Within r2SCAN meta-GGA, CdZn3Se2Te2 (space group Pm) (-1.2% biaxial strain in the (001) plane) is found to have an a-axis length of 5.892 Å, a b-axis length of 4.176 Å, a c lattice constant of 8.631 Å, a crystal density of 5.643 g/cm3, an average nearest-neighbor distance of 2.527 Å and a minimum first-shell coordination distance d_min of Te of 2.608 Å.